Calculated properties

AlN, nitrogen vacancy adjacent to a sulfur-on-nitrogen substitution (V_N–S_N), charge +1, spin 1/2, about C1 symmetry, nucleus: Al with 3 N at 1.87 to 1.89 Å, 3.12 Å from the atom with the most spin | DD-PBE0 on HSE06 geometries | quadrupole coupling eQVzz/h of ²⁷Al 11.0 MHz | net spin on the atom (in its Voronoi cell) 0.154 electrons
gaseous ZnMe(OH), name: hydroxo(methyl)zinc | binary-encounter-Bethe (BEB) theory on G0W0 levels//ωB97X-D3(BJ) (remark: not checked against measurements) | total electron-impact ionization cross section at 100 eV 8.18 Å² | total electron-impact ionization cross section at 200 eV 7.15 Å² | total electron-impact ionization cross section at 500 eV 4.70 Å² | total electron-impact ionization cross section at 1000 eV 3.02 Å²
In₂O₃ in the amorphous state, O atom (of a hydroxyl; neighbours In at 2.14 Å (which has 5 O), In at 2.27 Å (6 O), In at 2.42 Å (6 O); H at 1.015 Å; 1.02 Å from the defect) at interstitial H (charge +1; as a hydroxyl; nearest metals In at 2.5 Å, In at 2.6 Å, In at 2.7 Å, In at 2.8 Å and In at 2.9 Å), spectral broadening 1 eV, measured ZnO peak used as the energy calibration standard | r2SCAN with a full core hole (remark: not checked against measurements; a learned potential made the glass) | peak cross-section of the O K-edge absorption (1st of 2 peaks) 0.94 Mb | peak cross-section of the O K-edge absorption (2nd of 2 peaks) 1.60 Mb
amorphous mixed oxide of indium, gallium and zinc in the atomic proportions 2:3:1, O atom (bonded to 2 In and 2 Zn at 1.97 to 2.21 Å), defect-free, melt-quenched sample 6 | r2SCAN meta-GGA (remark: such values missed their lab check; a learned potential made the glass) | quadrupole coupling C_Q of ¹⁷O -2.24 MHz | field-gradient asymmetry η 0.71
amorphous In-Ga-Zn oxide (In:Ga:Zn = 2:1:3), O atom (bonded to 1 In and 2 Zn; to 2 In and 2 Zn without the defect; 2.39 Å from the defect) at an O vacancy holding two H (charge +2; as one H on metal and a hydroxyl; the missing O was bonded to 4 In; nearest metals In at 2.2 Å, In at 2.2 Å, In at 2.5 Å, Zn at 3.0 Å and In at 3.1 Å) | HSE06 on r2SCAN geometries (remark: such values missed their lab check; a learned potential made the glass; includes a lasting rearrangement of the glass) | quadrupole coupling C_Q of ¹⁷O 4.53 MHz
monoclinic HfO₂, oxygen vacancy adjacent to a silicon-on-hafnium substitution (V_O–Si_Hf), 3-coordinate O site, mean O–Hf bond length 2.08 Å, spin-only moments 1 μB (charge +1) and 0 μB (charge 0), charge +1 in a higher-lying local minimum | HISS (remark: one charge is never the lowest (negative U); the host also self-traps holes; such values missed their lab check) | vertical emission energy if radiative (hole capture at charge 0) 2.45 eV | vertical photoionization energy (hole release from charge +1) 5.69 eV
rhombohedral LaAlO3 (R-3c), interstitial Ru, with the pure elements as reservoirs | rev-vdW-DF2 with HSE06 band edges (remark: a lower state may be missing; not checked against measurements) | formation energy with Fermi level in mid gap 7.31 eV | most stable charge with Fermi level in mid gap 0.00 e
short-circuited bottom SrRuO₃(001) (SrO-terminated) / tetragonal P4mm BaTiO₃(001) / top Al(001) capacitor, 17-cation-plane film with TiO₂ terminations, cubic-perovskite SrRuO₃ and fcc Al matched to the film in-plane lattice, sharp interfaces, single domain, P pointing toward the bottom interface, planes counted from the top | r2SCAN+rVV10 (remark: not checked against measurements; an electrode reconstructed) | mean cation Bader charge in cation plane 7 2.28 e | mean cation Bader charge in cation plane 8 1.56 e | mean cation Bader charge in cation plane 9 2.28 e | mean cation Bader charge in cation plane 10 1.56 e | mean cation Bader charge in cation plane 11 2.28 e | mean cation Bader charge in cation plane 12 1.56 e
adsorbate-free MgO(100), ordered monolayer of the phosphonic acid C8H19O3P (R-PO(OH)2 → RPO3H* + H*, R = octyl, H* on a surface anion), coverage 3.25 molecules nm⁻², 2 per surface cell | r2SCAN+rVV10 on rev-vdW-DF2 geometries (remark: this kind of calculation missed its lab check; such changes were mostly too negative) | change in work function on coating (the step in the vacuum level, with no band bending) 1.08 eV
interstitial H in amorphous Sn-Zn oxide (Sn:Zn = 1:2), mean over sites | HSE06 hybrid DFT (remark: a learned potential made the glass; not checked against measurements; leaves out levels buried in the valence band, so may be too shallow; some of its traps are shallow in r2SCAN, and may ionise in a larger cell) | filled Kohn-Sham defect level relative to the conduction band minimum (charge -1, as a hydroxyl beside two trapped electrons) -0.96 eV
Ge(111), with one H on each top Ge atom, after adsorbing 0.8 HF per nm², reaction HF(g) → HF(surface, split or whole), 1.25 nm² cell | HSE06//r2SCAN+rVV10 (remark: r2SCAN+rVV10 missed its lab check on metals; a rebuilt layer, which a real surface needn't reach) | mean reaction energy (from zero up to this coverage) 0.48 eV
(101) surface of α-cristobalite SiO₂ bearing 4.9 single silanols per nm², with 0.6 HCl per nm² added, recoil ejection of H2O from the surface, 0 K, 1.63 nm² cell, one trajectory, 0.7042 eV kick of H₂O as one unit along the outward surface normal, not covalently bound, O 0.34 Å beneath the topmost atom | r2SCAN molecular dynamics (remark: may be off, as the trajectory didn't conserve energy well) | greatest force pulling the H2O back 0.40 eV/Å | rise of the H2O at the greatest force 0.81 Å | angle of its flight from the normal (as the H2O comes clear) 14 degrees | kinetic energy of its lateral motion (as the H2O comes clear) 0.01 eV | kinetic energy of its rotation and vibration (as the H2O comes clear) 0.01 eV | kinetic energy of the slab (as the H2O comes clear) 0.02 eV
hydroxylated α-Al2O3(0001), with 15.3 bridging OH per nm², band of the Al-O stretch of OH bonded to two Al (one mode per cell) at the reacting site after the step O-H* + SiMe3Cl → O-SiMe3* + HCl, 1.4 nm² cell | rev-vdW-DF2 (remark: such values missed their lab check in r2SCAN+rVV10; the product may have lower forms; less sure, as it couples to atoms that were held) | harmonic wavenumber 649 cm-1
gaseous GaCl2(Me-amd), name: dichloro(N,N'-dimethylacetamidinato)gallium | binary-encounter-Bethe (BEB) theory on G0W0 levels//ωB97X-D3(BJ) (remark: not checked against measurements) | electron-impact ionization rate coefficient (Maxwellian electrons, kT = 2 eV) 5.8e-16 m³/s | electron-impact ionization rate coefficient (Maxwellian electrons, kT = 3 eV) 4.8e-15 m³/s | electron-impact ionization rate coefficient (Maxwellian electrons, kT = 5 eV) 3.2e-14 m³/s | electron-impact ionization rate coefficient (Maxwellian electrons, kT = 10 eV) 1.7e-13 m³/s
alpha-quartz GeO₂ (P3₁21, trigonal), interstitial nickel atom (Niᵢ) | r2SCAN meta-GGA | Bader charge of the Ni atom (defect charge +3) 1.48 e | Bader charge of the Ni atom (defect charge +2) 1.32 e | Bader charge of the Ni atom (defect charge +1) 0.80 e | Bader charge of the Ni atom (defect charge 0) 0.42 e | Bader charge of the Ni atom (defect charge -1) 0.51 e
amorphous In-Ga-Zn oxide (In:Ga:Zn = 1:1:2), Ga atom (with a share of the trapped electrons; neighbours O at 1.89, 1.91 and 1.92 Å; nearest metal Zn at 2.45 Å; 3.36 Å from the defect) at interstitial H (charge -1; as a hydroxyl; nearest metals Zn at 2.5 Å, Zn at 2.6 Å, Ga at 2.7 Å, In at 2.9 Å and Zn at 3.0 Å) | r2SCAN meta-GGA (remark: not checked against measurements; a learned potential made the glass; metals trap two of the electrons, and in HSE06 such forms are almost never as stable as charge +1; includes a lasting rearrangement of the glass; without the cell's charged background, about 0.2 eV higher per unit of positive charge; with the core hole its sign may differ) | initial-state Ga 1s binding-energy shift (relative to its element's mean in the defect-free film) -0.03 eV | initial-state Ga 1s binding-energy shift (relative to the same atom without the defect) 0.14 eV